compound & symmetry & case & functional & mean distance from B to 3 N neighbours (for the defect's B) [Å] \\
\hline
wurtzite GaN & P63mc & As on N's site next to B on Ga's site, charge +1, Cs symmetry & RPBE at r2SCAN's lattice & 1.577 \\